First-principles data

[EAM (force field)] monoclinic WMo6 (C2/m, #12): lowest optical phonon at the zone centre (negative if imaginary) = 146.3 cm⁻¹
[PET-OMat-S (machine-learned potential)] tetragonal PVO4 (I-4, #82): lowest optical phonon at the zone centre (negative if imaginary) = 106.4 cm⁻¹
[PET-OMAD-S+D3(BJ) (machine-learned potential)] rhombohedral PbSnI6 (R3, #146): lowest optical phonon at the zone centre (negative if imaginary) = 31.44 cm⁻¹
[DFT-PBE] rhombohedral CuGaPCl (R3m, #160): lowest optical phonon at the zone centre (negative if imaginary) = 36.64 cm⁻¹
[PET-OMat-S (machine-learned potential)] tetragonal HfCoNiSi2 (I-4m2, #119): lowest optical phonon at the zone centre (negative if imaginary) = 135.1 cm⁻¹
[PET-OMat-S (machine-learned potential)] monoclinic OsCoSb4 (P2/m, #10): lowest optical phonon at the zone centre (negative if imaginary) = 89.82 cm⁻¹
[SevenNet-l3i5 (machine-learned potential)] orthorhombic Pb5SSe4 (Immm, #71): lowest optical phonon at the zone centre (negative if imaginary) = -38.79 cm⁻¹
[SevenNet-l3i5 (machine-learned potential)] rhombohedral ScAlO3 (scandium aluminate) (R3c, #161): lowest optical phonon at the zone centre (negative if imaginary) = 228.3 cm⁻¹